DFT results

- orthorhombic GaCrMo<sub>2</sub>O<sub>8</sub> (Immm, No. 71): r²SCAN+U overpotential of oxygen evolution 0.43 V, free energy of the step from OH to O 1.61 eV, free energy of adsorbed OH 0.82 eV, distance from 1.6 eV of the free energy of the step from OH to O 0.01 eV
- tetragonal CrMo<sub>2</sub>O<sub>6</sub> (P4<sub>2</sub>/mnm, No. 136): r²SCAN+U overpotential of oxygen evolution 0.50 V, free energy of the step from OH to O 1.73 eV, free energy of adsorbed OH 0.46 eV, distance from 1.6 eV of the free energy of the step from OH to O 0.13 eV
- TiVO4 (C2/m), face: (0 0 1): r²SCAN+U overpotential of oxygen evolution 0.97 V, free energy of the step from OH to O 1.43 eV, free energy of adsorbed OH 0.20 eV
- FeMoO4 (P-1): r²SCAN+U overpotential of oxygen evolution 0.51 V, free energy of the step from OH to O 1.40 eV, free energy of adsorbed OH 1.74 eV, distance from 1.6 eV of the free energy of the step from OH to O 0.20 eV
- monoclinic CrNbMo<sub>2</sub>O<sub>10</sub> (P2<sub>1</sub>/m, No. 11), u: Cr 2: r²SCAN+U with 2 eV on Cr overpotential of oxygen evolution 0.49 V, free energy of the step from OH to O 1.53 eV, free energy of adsorbed OH 1.72 eV
- triclinic CoTi<sub>3</sub>O<sub>7</sub> (P-1, No. 2): r2SCAN meta-GGA overpotential of oxygen evolution 0.94 V, free energy of adsorbed OH 0.63 eV, distance from 1.6 eV of the free energy of the step from OH to O 0.57 eV